Computed values

(1 1 0)-oriented Pt₂Au surface [#139], 5.9 Å film by PBEsol => vacuum work function 5.72 eV
NiTa2O6 [P42/mnm], Fe substituting for Ni, 1 in 4 by HSE06 (remark: doubtful) => calculated maximum bandgap in the neighbourhood of the Fermi energy 1.892 eV
SiTe2, sheet by HSE06 => VBM depth below vacuum 5.68 eV
(0 0 1)-oriented Ta₆WMo₅ surface [#71], 20.3 Å film by HSE06 (remark: doubtful: it includes the strain energy of another functional's geometry) => surface formation energy 2.97 J m-2
(0 1 0)-oriented Ni₆GaAl₅ surface [#65], 12.2 Å film by HSE06 => vacuum work function 4.83 eV
La2PtSn2 [C2/m], (010) surface, 9.3 Å film by HSE06 => vacuum work function 3.47 eV
(1 0 0)-oriented BaAgVTe₃ surface [#11], 7.8 Å film by HISS => calculated band-gap energy 1.33 eV
SrMnF₆ [#166] by PBEsol+U => c33 155.6 GPa, c44 27.08 GPa, maximum spin magnetic moment on a single atom 2.829 μ_B, Poisson's ratio (Voigt–Reuss–Hill average) 0.324, polycrystalline longitudinal sound velocity 4.878 km s⁻¹, aggregate shear-wave velocity V_S 2.490 km s⁻¹
orthorhombic PtSi [Pnma], Rh substituting for Pt, 25% Rh by PBEsol => DOS near E_F (about ±0.4 eV) 0.227 states/eV per atom
LaNi2Si2 [P4/nmm], neutral Si-on-Ni antisite (4-fold site), 30-atom cell, from the pure elements by rVV10 (remark: doubtful: it includes the strain energy of another functional's geometry) => formation energy 0.40 eV
Cs2AgFeCl6 [Fm-3m], neutral Cl vacancy, 40-atom cell, from the pure elements by r2SCAN (remark: not the ground state; doubtful: the run may have ended in a false, metastable or unconverged electronic or spin state) => formation energy 1.84 eV
Mg₃Y₄Bi [#166] by PET-OMAD-S (machine-learned potential) => G_Hill 18.97 GPa, Young's modulus (Voigt–Reuss–Hill average) 50.00 GPa, c11 84.49 GPa, c12 31.41 GPa, c13 19.98 GPa, c33 101.0 GPa
(1 1 0)-oriented Mn₃Co surface [#225], 7.9 Å film by r2SCAN => vacuum work function 3.89 eV
ordered Hf₀.₂₅Ti₀.₇₅O₂ [#71], neutral Hf-on-Ti antisite (site 1 of 2), 36-atom cell, from the pure elements by WC (remark: doubtful: it includes the strain energy of another functional's geometry) => formation energy -1.09 eV
HfTiTaFe [#69] by PBEsol (remark: doubtful: it relaxed to a cell whose proportions differ from the given one's by over 8%) => DOS near E_F (about ±0.4 eV) 1.116 states/eV per atom, spin polarisation of the electronic states near the Fermi level -0.43 %, maximum spin magnetic moment on a single atom 0.514 μ_B, mixing energy relative to Ti₂TaFe and Hf₂TaFe in the I4/mmm structure 16.06 meV per atom
Ba₂WAlO₆ [#225], Zn substitutional on Al, 1 in 4 by MS1 => DOS near E_F (about ±0.4 eV) 0.384 states/eV per atom
Ag2TiTe3 [Cmc21] by r2SCAN+rVV10 (remark: doubtful: it includes the strain energy of another functional's geometry) => ΔH_f -0.30 eV atom⁻¹
VMo6 [R-3m], (0001) surface, 18.8 Å film by PBEsol => DOS near E_F (about ±0.2 eV) 0.628 states/eV per atom
BiAs₃S₆ [#11] by rVV10 => V/N 23.5 Å3/atom
K2NaSbO4 [I-4] by LDA (remark: doubtful: it includes the strain energy of another functional's geometry) => ΔH_f -1.82 eV atom⁻¹
Zr₂CuTe₄ [#141], Zn substitutional on Cu, 1 in 4 by AM05 => DOS near E_F (about ±0.4 eV) 0.504 states/eV per atom
Mg₂VI₆ [#12] by MACE-MPA-0+D3(BJ) (machine-learned potential) => lowest zone-center optical phonon frequency (negative if imaginary) 44.65 1/cm
BaLa₂Co [#164] by r2SCAN => DOS near E_F (about ±0.4 eV) 1.010 states/eV per atom, G_Hill 6.92 GPa, Young's modulus (Voigt–Reuss–Hill average) 18.69 GPa, c11 40.05 GPa, c12 21.46 GPa, c13 10.74 GPa
(0 1 0)-oriented Ba₃MgGe₂ surface [#72], 23.0 Å film by r2SCAN => calculated direct gap E_g,dir 0.338 eV